{"formula": "beta-Ga2O3", "sg": "C2/m", "case": "Al on Ga's site next to Mg on Ga's site, in its lowest form at each charge", "xc": "HSE06", "remark": "not checked against measurements", "charge-state transition level (0/+) referenced to the VBM [eV]": 0.52, "pressure coefficient of the energy separation from the VBM up to the (+1/0) level [meV/GPa]": -8, "pressure coefficient of E_C − ε(+1/0) [meV/GPa]": 54}
{"formula": "H3O⁺-assisted hydrolysis of Si(CH3)(OH)2–OSiH3 (a cluster mimicking low-k organosilica) at the Si–O bond in water", "case": "no further explicit waters, etchant at 1 mol/L, associative path", "xc": "ωB97M-V/SMD//B3LYP-D4", "remark": "this method missed its lab check; the change with temperature is unreliable; with so few waters the barrier may be far off", "Gibbs free energy barrier at 80 °C (largest rise from the reactants or any preceding minimum) [kJ/mol]": 69.4, "decadic logarithm of the Eyring–Polanyi rate per bond in s⁻¹ at 80 °C with etchant at 1 mol dm⁻³": 2.6, "Gibbs free energy barrier at 160 °C (largest rise from the reactants or any preceding minimum) [kJ/mol]": 76.6, "decadic logarithm of the Eyring–Polanyi rate per bond in s⁻¹ at 160 °C with etchant at 1 mol dm⁻³": 3.7}
{"formula": "chlorine-doped anatase TiO2 (I41/amd), 1.56% O-site substitution, 9.1×10²⁰ cm⁻³", "case": "periodic array of neutral dopants, at the undoped r2SCAN lattice, site symmetry m, no spin-orbit coupling", "xc": "r²SCAN", "remark": "not checked against measurements; another form is close in energy, and other methods may prefer it", "E_F relative to the CB edge (undoped host, equal number of excess electrons, jellium countercharge) [eV]": 0.317}
{"formula": "reaction WH2Cp2(g) + 10 H2O2(g) → W(s) + 10 CO2(g) + 16 H2(g)", "xc": "optB88-vdW//rev-vdW-DF2", "remark": "this method missed its lab check, putting depositions too far uphill", "ΔE_elec of reaction [eV]": -27.38, "thermodynamic driving force as ΔG of reaction at 200 °C, each gas at 1 bar [eV]": -38.62, "thermodynamic driving force as ΔG of reaction at 300 °C, each gas at 1 bar [eV]": -40.37, "thermodynamic driving force as ΔG of reaction at 400 °C, each gas at 1 bar [eV]": -42.14}
{"formula": "orthorhombic titanium monosilicide", "sg": "#62", "case": "Ar(i) migration, in the fastest direction, along [010], under 1 bar of Ar, as if the solution stayed dilute and no compound formed", "xc": "PBEsol + harmonic transition-state theory on rescaled r2SCAN geometries and vibrations", "remark": "not checked against measurements; the small cell strains the interstitial, raising its energy; the small cell strains the saddle, raising its energy; one hop wasn't confirmed by a DFT saddle, so a barrier may be higher", "log10 permeability in atoms/(m·s) at 100 °C": -135.2, "log10 permeability in atoms/(m·s) at 400 °C": -68.1, "log10 permeability in atoms/(m·s) at 800 °C": -37.0}
{"formula": "rutile titanium dioxide", "case": "rhodium atom occupying a titanium lattice site, charge +2, spin 3/2, about C2 symmetry, nucleus: O with 3 Ti at 1.94 to 1.99 Å, 3.44 Å from the atom with the most spin, mean of 2 alike", "xc": "DD-PBE0 on HSE06 geometries", "remark": "the ground state is unsure", "isotropic ¹⁷O hyperfine constant A_iso [MHz]": -1.40, "anisotropic ¹⁷O hyperfine coupling constant b (A∥ = a + 2b) [MHz]": -2.13, "net unpaired spin inside the atomic Voronoi polyhedron [electrons]": 0.040}
{"formula": "reaction Co(acac)3(g) + 2 SiH3N(CH3)2(g) → CoSi2(s) + 9/5 CH2CCCCH2(g) + 2 CH3NCH2(g) + 6 CO(g) + 109/10 H2(g)", "case": "acac: acetylacetonate", "xc": "rev-vdW-DF2", "remark": "this method missed its lab check, putting depositions too far uphill", "ΔE_elec of reaction [eV]": 18.19, "thermodynamic driving force as ΔG of reaction at 200 °C, each gas at 1 bar [eV]": 3.58, "thermodynamic driving force as ΔG of reaction at 300 °C, each gas at 1 bar [eV]": 1.08, "thermodynamic driving force as ΔG of reaction at 400 °C, each gas at 1 bar [eV]": -1.44}
{"formula": "indium zinc oxide (amorphous, 1 In per 5 Zn)", "case": "O atom (bonded to 1 In and 3 Zn; 3.30 Å from the defect) at an O vacancy holding one H (charge -1; as H on metal; the missing O was bonded to 2 In and 1 Zn; nearest metals In at 1.7 Å, Zn at 1.8 Å, In at 2.6 Å, Zn at 2.8 Å and In at 3.0 Å)", "xc": "r²SCAN", "remark": "not checked against measurements; a learned potential made the glass; it may ionize in a larger cell; metals trap two of the electrons, and in HSE06 such forms are almost never as stable as charge +1; without the cell's charged background, about 0.2 eV higher per unit of positive charge; with the core hole its sign may differ", "initial-state O 1s core-level shift (CLS) from the mean O binding energy in the defect-free film [eV]": -0.64, "O 1s BE shift (initial state only, same atom, defective minus pristine) [eV]": -0.07}
{"formula": "zinc-blende ZnS(110), with one H2S for each top Zn, a third of them split into SH and H", "case": "Si atom (in Cl5Si2; bonded to 2 Cl and Si, and to S of the surface) of the adsorbed product of the step S-H* + Si2Cl6 → S-Si(SiCl3)Cl2* + HCl (SiCl3 = trichlorosilyl), coverage 0.82 per nm²", "xc": "r2SCAN on r2SCAN+rVV10 geometries", "remark": "the surface is metastable, as it has a lower form; the product may have lower forms", "ground-state Bader charge of Si [e]": 2.27, "net Bader charge of the core-ionized silicon atom, core-hole charge included [e]": 1.02, "core-hole-induced increase in the adsorbate's Bader electron count (overestimates CT)": 0.78}
{"formula": "S on Si's site near the interface of SiO2 on Si0.75Ge0.25(001) strained to Si", "case": "3.9 Å into the Si0.75Ge0.25 from interface 1", "xc": "HISS", "remark": "one site in one model; shallow levels aren't counted", "lowest-energy charge state with the Fermi level at the Si0.75Ge0.25 valence band edge [e]": 2, "stable charge state at the CBM of Si0.75Ge0.25 [e]": 0.00}
{"formula": "amorphous In-Ga-Zn oxide (In:Ga:Zn = 2:1:1)", "case": "Ga atom (bonded to 4 O; 3.37 Å from the defect) at an O vacancy holding one H (charge +1; as H on metal; the missing O was bonded to 3 In and 1 Zn; nearest metals In at 2.0 Å, Zn at 2.0 Å, In at 2.3 Å, In at 2.4 Å and Ga at 3.2 Å)", "xc": "LAK on r2SCAN geometries", "remark": "such values missed their lab check; a learned potential made the glass", "C_Q(⁷¹Ga) [MHz]": 17.9}
{"formula": "V_O near the SiO2/Al0.25Ga0.75N interface on the polar faces of Al0.25Ga0.75N", "case": "2.6 Å into the amorphous SiO2 from interface 1, the metal face, (0001), of Al0.25Ga0.75N against SiO2, at a site bonded to 2 Si, Fermi level at the VBM of Al0.25Ga0.75N, against O2 molecules", "xc": "r²SCAN", "remark": "one site in one model; not checked against measurements", "formation energy (q = +2) [eV]": 3.49, "formation energy (q = +1) [eV]": 4.70, "formation energy (q = 0) [eV]": 5.10}
{"formula": "the aqueous oxidation of the Si-H bond of SiH-H on an edge of a ten-atom cage cut from silicon and capped with H, as on a (100) face (a cluster model of silicon) by peracetic acid with HF", "case": "3 further explicit waters, etchant at 1 mol/L, its parts already together, one-step oxidation", "xc": "B3LYP-D4/C-PCM", "remark": "this method missed its lab check", "increase in Gibbs energy at 25 °C across the pair of points setting the barrier in ωB97M-V [kJ/mol]": 119.4}
{"formula": "zb-ZnO:Na,In with Na on 4.17% and In on 4.17% of cation sites", "case": "stress-free, one quasi-random Zn44Na2In2O48 cell", "xc": "GGA-PBEsol", "remark": "not checked against measurements", "a [Å]": 4.583}
{"formula": "NH2 adsorbed on Mo(321) with an I precoverage of 6.3 nm⁻²", "case": "1.11 nm² cell", "xc": "r2SCAN+rVV10//rev-vdW-DF2", "remark": "the same calculation in rev-vdW-DF2 missed its lab check on clean surfaces", "ΔE_form (ref. NH3(g) and H2(g)) [eV]": -1.24, "shift in adsorption energy vs. the clean surface (positive if weaker) [eV]": 0.63}
{"formula": "fluorinated (001)-oriented m-HfO2 slab with 7.6 bridge-bonded F atoms per nm²", "case": "C atom (bonded to 2 O and C) of intact adsorbed acetic acid, coverage 0.95 per nm²", "xc": "r2SCAN on r2SCAN+rVV10 geometries", "remark": "one of several forms of this termination; the surface is metastable, as it has a lower form; less sure, as electrons probably drifted into a level that the hole pulls down", "net Bader charge of the core-ionized carbon atom, core-hole charge included [e]": 0.46, "core-hole-induced increase in the adsorbate's Bader electron count (overestimates CT)": 0.21}
{"formula": "cubic gallium arsenide", "sg": "#216", "case": "Ga-site Fe impurity at the Lomer edge dislocation with As core, Burgers vector 1/2⟨110⟩, line along ⟨110⟩, glide plane (001), core structure: 5/7 ring, one defect per 16.0 Å of line", "xc": "HSE06 on r2SCAN geometries", "remark": "the same calculation in r2SCAN missed its lab check in Si; may be much too strong, as the cell's other dislocations add to the shear; includes the potential of a charged line, which depends on the cell; the crystal between the cell's cores is strongly sheared", "segregation energy to the dislocation for charge state -1, sign chosen so that positive means attraction [eV]": 0.92}
{"formula": "reaction Sc(acac)3* → Sc(acac)2* + acac* on Al/Sc-terminated Al3Sc(111) precovered with 4.9 CH3 per nm²", "case": "2.03 nm² cell, acac: acetylacetonate", "xc": "harmonic transition-state theory on r2SCAN+rVV10//rev-vdW-DF2", "remark": "the same calculation in rev-vdW-DF2 missed its lab check on clean surfaces' barriers; DFT didn't follow the whole path; may be too fast, as any rise to the separated fragments isn't counted", "log10(k_1/s⁻¹), forward step, T = 200 °C": 1.2, "log10(k_1/s⁻¹), forward step, T = 300 °C": 3.3, "log10(k_1/s⁻¹), forward step, T = 400 °C": 4.8, "common logarithm of the reaction probability per surface collision from the gas phase at 300 °C, layer blocking not included": -5.2}
{"formula": "a-Hf0.5Zr0.5O2 on a-SiO2", "case": "O atom (bonded to 1 H at 0.96 Å, 1 Si at 1.68 Å and 1 Hf at 2.24 Å; bonded to the added H; 1.6 Å into the amorphous SiO2 from the interface) at interstitial H (charge +1; 2.0 Å into the amorphous SiO2 from the interface) in a stack", "xc": "HSE06", "remark": "one small model of the interface", "q_O (IAO, ground state) [e]": -0.78}
{"formula": "polar monolayer CuInP2S6 carrying a H-WTe2 monolayer on top", "case": "√3×√3 on 1×1 cells, rotated by 30°, the polar layer strained to fit, the polar layer's dipole towards H-WTe2, which lies on its side with the Cu", "xc": "rev-vdW-DF2", "remark": "not checked against measurements", "energy of the valence band top measured from the vacuum level above [eV]": -4.918, "E_CBM − E_vac (top side) [eV]": -4.149}
{"formula": "wurtzite AlN with Sr on 12.5% of the cation sites and Hf on 12.5% of the cation sites", "case": "stress-free, one quasi-random Al36Sr6Hf6N48 cell, single domain", "xc": "r2SCAN+rVV10", "remark": "not checked against measurements", "piezoelectric coefficient e33 [C/m²]": 1.35, "piezoelectric coefficient e31 [C/m²]": -0.58, "piezoelectric coefficient e15 [C/m²]": -0.34, "e31,f [C/m²]": -1.14}
{"formula": "fluorine outdiffusion at the copper (100) surface", "case": "1.7 F atoms/nm², from its most stable site 2.15 to 4.3 Å deep to that on the surface", "xc": "rev-vdW-DF2 + harmonic transition-state theory", "remark": "not checked against measurements; a lower route may have been missed; the saddle leads to a state with a displaced host atom", "log₁₀[k(200 °C)/s⁻¹]": 12.8, "log₁₀[k(300 °C)/s⁻¹]": 12.8, "log₁₀[k(400 °C)/s⁻¹]": 12.9}
{"formula": "gallium zinc oxide (amorphous, 2 Ga per 1 Zn)", "case": "O atom (bonded to 2 Ga and 2 Zn; 2.92 Å from the defect) at an O vacancy (charge 0; the missing O was bonded to 2 Ga and 1 Zn; nearest metals Ga at 1.4 Å, Ga at 1.7 Å, Zn at 2.1 Å, Ga at 3.5 Å and Ga at 3.8 Å)", "xc": "r²SCAN", "remark": "such values missed their lab check; a learned potential made the glass; the sign means little, as η is near 1", "¹⁷O quadrupole coupling constant (C_Q) [MHz]": 3.01, "quadrupolar asymmetry parameter η_Q": 0.99}
{"formula": "interfacial diffusion of S at the Cu(111)/TaN(0001) coincidence interface with N-terminated WC-type TaN", "case": "matched at 4:3 surface cells, rotated by 30°, TaN strained by -0.6% and -0.6%", "xc": "RPBE", "remark": "the same calculation in r2SCAN missed its lab check; an idealized interface", "activation enthalpy of diffusion in the [-101] direction, including any defect formation enthalpy [eV]": 0.64, "activation enthalpy of diffusion in the [1-21] direction, including any defect formation enthalpy [eV]": 0.64, "minimum activation energy over directions, referenced to bulk diffusion [eV]": -0.64, "difference between grain-boundary and bulk activation energies plus segregation energy (lowest-barrier direction) [eV]": -0.75}